MACE-MPA-0 (machine-learned potential) run on CuMnZr2 (Immm), (001) plane strained biaxially by -3% finished: ΔE vs. the undeformed cell = 16.41 meV atom⁻¹, avg. in-plane stress (+ = tension) = -5.119 GPa